Simulation summary

Task: estimate the PBEsol ΔSCF on r2SCAN geometries result for the Si$_{Ge}$-Bi$_{Ge}$ complex in alpha-Ge (at the measured lattice, charge +1, atom: Bi with 1 Si at 2.64 Å and 3 Ge at 2.69 Å, part of the defect) (remark: such values missed their lab check, which had only other elements; one k-point can split like atoms by about 0.3 eV; the frozen core may make Bi's shifts too large; less sure, as charge may have moved towards the hole).
Answer: Bi 4f core-level binding energy shift relative to substitutional Bi on the Ge site in charge state +1 0.02 eV

Q: What does r2SCAN ΔSCF give for the In$_{Si}$-Bi$_{Si}$ complex in diamond cubic Si (space group Fd$\bar{3}$m) (charge 0, atom: Bi with 3 Si at 2.60 Å and 1 In at 2.79 Å, part of the defect) (remark: such values missed their lab check, which had only other elements; one k-point can split like atoms by about 0.3 eV; the frozen core may make Bi's shifts too large)?
A: The Bi 4f core-level binding energy shift relative to substitutional Bi on the Si site in charge state +1 is -0.68 eV, the initial-state component of the Bi 4f XPS chemical shift, referenced to bismuth substituting for silicon in the +1 charge state is -0.68 eV and the Bi 4f XPS shift due to final-state effects (referenced to bismuth substituting for silicon in the +1 charge state) is 0.00 eV.